DFT results

crystal & symmetry & system & method & remark & result \\
\hline
wurtz-stannite MgCu2SiSe4 & - & Pb_Cu defect, 1 in 8 & r2SCAN & - & calculated widest gap near the Fermi level 0.998 eV; calculated gap between filled and empty levels 0.000 eV \\
orthorhombic perovskite strontium zirconium oxide & Pnma & P_O defect (site 2 of 2), 4.17% P & PBEsol & - & calculated widest gap near the Fermi level 1.651 eV; calculated gap between filled and empty levels 0.407 eV \\
InAl3B4As8 & Cm & Sb_As defect (site 6 of 8), 1 in 24 & HSE06 & - & density of states within about 0.4 eV of the Fermi level 0.031 states/eV per atom \\
LaPtGaN & P4/nmm & Ga_La (q = 0) defect, 32-atom cell, from the pure elements & OFR2 & doubtful: it includes the strain energy of another functional's geometry & defect formation energy 4.50 eV \\
Fr2PtH4 & I4/mmm & Va_Pt (q = 0) defect, 28-atom cell & HSE06 & - & calculated widest gap near the Fermi level 1.586 eV; calculated gap between filled and empty levels 1.567 eV \\
ZnSnPAs & I212121 & - & PET-OMAD-S (machine-learned potential) & - & shear modulus (Hill average) 31.74 GPa; Young's modulus (Hill average) 81.66 GPa; Poisson's ratio (Hill average) 0.286 \\
W4Ni3 & Cm & - & r2SCAN & - & lattice constant a 11.74 Å; lattice constant b 2.643 Å; lattice constant c 6.659 Å; density 15.72 g/cm³; mean distance to the nearest neighbour 2.586 Å; β of the conventional cell 111.2 ° \\
AgCuF6 & R-3 & (11-20)-oriented surface, 5.2 Å film & HSE06 & - & calculated smallest direct gap 2.043 eV; largest spin moment on one atom 0.058 μB \\
Pd2CuSn & P4/mmm & Va_Cu (q = 0) defect, 32-atom cell & r2SCAN & - & mean outward shift of the defect site's first shell of neighbours -0.013 Å; largest shift of a host atom 0.080 Å \\
Ca3Ag2F8 & P2/m & - & OFR2 & doubtful: it includes the strain energy of another functional's geometry & energy of formation -2.90 eV/atom \\
Cs2CdGeTe4 & I-42m & (1 0 0)-oriented surface, 13.5 Å film & PBEsol & - & ionization energy 5.06 eV \\
SrRuSi2 & P21/m & - & r2SCAN & - & shortest distance between two atoms 2.359 Å \\